[PET-OMat-S (machine-learned potential)] Zr-Ti compound ZrTi₃ (space group Cmcm): formation energy per atom = 0.05 eV per atom
[r2SCAN] strontium lead selenide SrPb₄Se₅ (space group Immm): cell volume per atom = 29.8 Å3/atom
[r2SCAN] Hf2RuRh (space group Fm-3m): B0 = 202 GPa
[r2SCAN] GeSiC₂ (space group R3m), at 5 GPa (remark: doubtful: two programs disagree under PBEsol): phonon thermal conductivity κph in the plane normal to c at 300 K = 243.4 W/m-K
[PBEsol] In4SSe (space group C2/m), +2% biaxial strain in the (001) plane: cell volume per atom = 25.6 Å3/atom
[vdW-DF-C09] lithium silver bromide Li₄AgBr₅ (space group R3m): formation energy per atom = -1.55 eV per atom
[WC] SrCuIrGe2 (space group I-4m2): calculated energy band gap = 0.00 eV
[r2SCANh] copper cobalt bromide Cu₂CoBr₄ (space group I-42m): calculated energy band gap = 2.09 eV